{"formula": "an O vacancy near the interface of amorphous Al2O3 on amorphous SiO2", "case": "3.2 Å into the amorphous Al2O3 from interface 2, at a site bonded to 3 Al", "xc": "HSE06", "remark": "one site in one model", "net spin moment (charge state -1) [μB]": 1, "shortest distance across the vacancy, Al-Al (charge state -1) [Å]": 2.58, "largest Hirshfeld spin of one atom, on Al (charge state -1) [μB]": 0.23}
{"formula": "an O vacancy with added N near the interface of amorphous Al2O3 on amorphous InGaZnO4", "case": "0.4 Å into the amorphous Al2O3 from interface 2", "xc": "HSE06", "remark": "one site in one model", "net spin moment (charge state +5) [μB]": 0.00, "length of the N atom's shortest bond, to O (charge state +5) [Å]": 1.193, "intrinsic atomic orbital (IAO) charge of the N atom (charge state +5) [e]": 0.37}
{"formula": "interstitial O near the interface of SiO2 on the polar faces of 4H-SiC", "case": "interface 1 of SiO2 on Si-face 4H-SiC (0001), 0.3 Å into the 4H-SiC, coordinated by 1 C and 1 Si in charge state 0 and by 4 Si in charge state -2", "xc": "HSE06", "remark": "one site in one model; its depth differs with its charge", "net spin moment (charge state -1) [μB]": 1, "length of the O atom's shortest bond, to Si (charge state -1) [Å]": 1.755, "intrinsic atomic orbital (IAO) charge of the O atom (charge state -1) [e]": -0.78, "largest Hirshfeld spin of one atom, on C (charge state -1) [μB]": 0.33}
{"formula": "Ge vacancy near the interface of pseudomorphic Si on Si0.75Ge0.25(001)", "case": "7.5 Å from interface 1 on the Si0.75Ge0.25 side, at a site with 2 Ge and 2 Si nearest neighbours", "xc": "HSE06", "remark": "one site in one model", "net spin moment (charge state 0) [μB]": 0.00, "shortest distance across the vacancy, Ge-Ge (charge state 0) [Å]": 3.18}
{"formula": "As vacancy near the interface of In0.5Al0.5As strained in-plane to the In0.5Ga0.5As(001) lattice", "case": "6.6 Å from interface 1 on the In0.5Ga0.5As side, at a site with 2 Ga and 2 In nearest neighbours", "xc": "HSE06", "remark": "one site in one model", "net spin moment (charge state +3) [μB]": 0.00, "shortest distance across the vacancy, In-In (charge state +3) [Å]": 4.97}
{"formula": "Ga on Hf's site near the interface of amorphous HfO2 on amorphous InGaZn4O7", "case": "1.2 Å into the amorphous HfO2 from interface 2, at a site bonded to 6 O", "xc": "HSE06", "remark": "one site in one model", "net spin moment (charge state +1) [μB]": 0.00, "length of the Ga atom's shortest bond, to O (charge state +1) [Å]": 1.842, "intrinsic atomic orbital (IAO) charge of the Ga atom (charge state +1) [e]": 0.99}
{"formula": "Si dangling bond (backed by three N) with P in place of the Si near the interface of SiO2 on Si3N4 (model 2)", "case": "2.3 Å into the a-Si3N4 from interface 1", "xc": "HSE06", "remark": "one site in one model", "net spin moment (charge state +1) [μB]": 1, "length of the P atom's shortest bond, to N (charge state +1) [Å]": 1.620, "intrinsic atomic orbital (IAO) charge of the P atom (charge state +1) [e]": 1.43, "largest Hirshfeld spin of one atom, on P (charge state +1) [μB]": 0.54}
{"formula": "O vacancy with Mg in place of Hf beside it near the interface of amorphous HfO2 on amorphous SiO2", "case": "0.3 Å into the a-HfO2 from interface 1", "xc": "HSE06", "remark": "one site in one model", "net spin moment (charge state -1) [μB]": 1, "largest Hirshfeld spin of one atom, on Si (charge state -1) [μB]": 0.49}
{"formula": "defect complex V_O + 2 H near the heterointerface of an amorphous ZrO2 film on amorphous SiO2", "case": "0.3 Å into the a-ZrO2 from interface 1", "xc": "HSE06", "remark": "one site in one model", "net spin moment (charge state -2) [μB]": 0.00}
{"formula": "V_O + H near the Al2O3/In0.5Ga0.5As(110) interface", "case": "within the amorphous Al2O3 network, 0.3 Å beyond interface 1, where the upper (110) surface of In0.5Ga0.5As joins it", "xc": "HSE06", "remark": "one site in one model; the passivant doesn't stay bonded at the defect; its depth differs with its charge", "net spin moment (charge state +1) [μB]": 0.00, "length of the H atom's shortest bond, to O (charge state +1) [Å]": 0.970, "intrinsic atomic orbital (IAO) charge of the H atom (charge state +1) [e]": 0.39}
{"formula": "O vacancy near the SiO2/Al0.25Ga0.75N interface, polar faces of Al0.25Ga0.75N", "case": "4.7 Å deep in a-SiO2 on N-face Al0.25Ga0.75N (000-1), interface 2, 2 Si neighbours", "xc": "HSE06", "remark": "one site in one model; its rebonding leaves an atom further out short of a bond", "net spin moment (charge state +2) [μB]": 0.00, "shortest distance across the vacancy, Si-Si (charge state +2) [Å]": 4.65}
{"formula": "near-interfacial V_O defect with one S atom added, a-HfO2 on a-InGaZnO4", "case": "0.0 Å into the a-HfO2 from interface 1", "xc": "HSE06", "remark": "one site in one model", "net spin moment (charge state +1) [μB]": 1, "length of the S atom's shortest bond, to Zn (charge state +1) [Å]": 2.394, "intrinsic atomic orbital (IAO) charge of the S atom (charge state +1) [e]": -0.29, "largest Hirshfeld spin of one atom, on S (charge state +1) [μB]": 0.77}
{"formula": "Ge dangling bond (backed by two Ge and one Si) with added OH near the interface of SiO2 on relaxed Si0.25Ge0.75(001)", "case": "in the Si0.25Ge0.75, 0.5 Å away from interface 2", "xc": "HSE06", "remark": "one site in one model; the passivant doesn't stay bonded at the defect; the defect moves or rebonds away from this site; its rebonding leaves an atom further out short of a bond", "net spin moment (charge state -2) [μB]": 0.00}
{"formula": "Al on Ga's site near the interface of pseudomorphic Al0.25Ga0.75N on GaN(0001)", "case": "1.0 Å into the GaN from interface 1, the Ga face, (0001), of GaN against Al0.25Ga0.75N, at a site bonded to 4 N", "xc": "HSE06", "remark": "one site in one model", "net spin moment (charge state 0) [μB]": 0.00, "length of the Al atom's shortest bond, to N (charge state 0) [Å]": 1.895, "intrinsic atomic orbital (IAO) charge of the Al atom (charge state 0) [e]": 1.08}
{"formula": "a Ga vacancy with added 2 H near the interface of SiO2 on the polar faces of GaN", "case": "3.3 Å into the GaN from interface 1, the Ga face, (0001), of GaN against SiO2", "xc": "HSE06", "remark": "one site in one model", "net spin moment (charge state 0) [μB]": 1, "largest Hirshfeld spin of one atom, on N (charge state 0) [μB]": 0.74}
{"formula": "N replacing O, plus added F, near the interface of an amorphous SiO2 layer on amorphous InGaZnO4", "case": "6.5 Å into the a-InGaZnO4 from interface 1", "xc": "HSE06", "remark": "one site in one model; its depth differs with its charge", "net spin moment (charge state -1) [μB]": 1, "largest Hirshfeld spin of one atom, on N (charge state -1) [μB]": 0.81}
{"formula": "interstitial Si near the interface of Si4O5N2 on Si(001)", "case": "0.3 Å inward from interface 1 in amorphous Si4O5N2, bonded to 1 N + 3 Si at q = +2 and to 1 O + 2 Si at q = -2", "xc": "HSE06", "remark": "one site in one model; the defect moves or rebonds away from this site", "net spin moment (charge state -2) [μB]": 0.00, "length of the Si atom's shortest bond, to O (charge state -2) [Å]": 1.693, "intrinsic atomic orbital (IAO) charge of the Si atom (charge state -2) [e]": 0.15}
{"formula": "oxygen interstitial close to the amorphous Al2O3/amorphous In3GaZn2O8 interface", "case": "2.4 Å into amorphous In3GaZn2O8 from interface 1, bonded to 2 Ga + 1 O at charge +2 and to 2 Ga + 1 Zn at charge -2", "xc": "HSE06", "remark": "one site in one model", "net spin moment (charge state +2) [μB]": 0.00, "length of the O atom's shortest bond, to O (charge state +2) [Å]": 1.425, "intrinsic atomic orbital (IAO) charge of the O atom (charge state +2) [e]": -0.42}
{"formula": "O vacancy with 2 H atoms added near the interface between Al2O3 and Ge(001)", "case": "0.4 Å into amorphous Al2O3 from interface 1, the upper Ge(001) face against Al2O3", "xc": "HSE06", "remark": "one site in one model", "net spin moment (charge state -2) [μB]": 0.00}
{"formula": "B≡Si3 in place of •Si≡Si3 near the (001) Si/HfSiO4 interface", "case": "0.6 Å from the bottom HfSiO4/Si(001) interface (interface 2), on the Si side", "xc": "HSE06", "remark": "one site in one model", "net spin moment (charge state 0) [μB]": 0.00, "length of the B atom's shortest bond, to Si (charge state 0) [Å]": 2.019, "intrinsic atomic orbital (IAO) charge of the B atom (charge state 0) [e]": -0.45}
{"formula": "oxygen interstitial close to the amorphous HfO2/amorphous In3GaZn2O8 interface", "case": "amorphous In3GaZn2O8 side of interface 2, depth 4.3 Å, bound to 2 In and 2 Zn in the +2 charge state, 3 In and 1 Zn in the -2 state", "xc": "HSE06", "remark": "one site in one model", "net spin moment (charge state -1) [μB]": 1, "length of the O atom's shortest bond, to In (charge state -1) [Å]": 2.087, "intrinsic atomic orbital (IAO) charge of the O atom (charge state -1) [e]": -0.88, "largest Hirshfeld spin of one atom, on O (charge state -1) [μB]": 0.70}
{"formula": "free-standing graphene with a four-atom hole (one C and its three neighbours)", "case": "in a periodic sheet of 68 atoms", "xc": "rev-vdW-DF2 on r2SCAN+rVV10 geometries", "remark": "the spin state depends on the k-mesh", "net spin moment [μB]": 0.01}
{"formula": "interstitial O atom near the interface of Al2O3 with Al0.25Ga0.75N(0001)", "case": "0.9 Å into the amorphous Al2O3 from interface 1, the Ga face, (0001), of Al0.25Ga0.75N against Al2O3, bonded to 3 Al at charge +1, bonded to 3 Al at charge -2", "xc": "HSE06", "remark": "one site in one model", "net spin moment (charge state -1) [μB]": 1, "length of the O atom's shortest bond, to Al (charge state -1) [Å]": 1.799, "intrinsic atomic orbital (IAO) charge of the O atom (charge state -1) [e]": -0.72, "largest Hirshfeld spin of one atom, on O (charge state -1) [μB]": 0.55}
{"formula": "P on W's site in free-standing monolayer 2H-WS2", "xc": "HSE06", "remark": "the spin is unsure; such sites, shapes and spins missed their lab check", "net spin moment (charge +1) [μB]": 2}